Computed values

Sb2AsSe2 (space group #12) was studied in GW (G0W0@HSE06), where its theoretical bandgap energy equals 0.44 eV.

Within r2SCAN + spin-orbit coupling, NiCoB2 (space group #38) is found to have an orbital moment μ_L of Co for spins parallel to the c axis of 0.011 μB and a Co orbital moment for magnetization along the a axis of 0.005 μB.

Within r2SCAN, AgPtO3 (space group Fd-3m) is found to have an orbital-resolved DOS at E_F for Ag 4d (eV⁻¹ per Ag atom) of 0.45, an orbital-resolved DOS at E_F for Pt 5d (eV⁻¹ per Pt atom) of 0.68 and an orbital-resolved DOS at E_F for O 2p (eV⁻¹ per O atom) of 0.48.

Within r2SCAN, Zn6Zr6N (space group #227) is found to have a saturation magnetization of 0.060 T and a degree of spin polarisation at the Fermi energy of 17 %.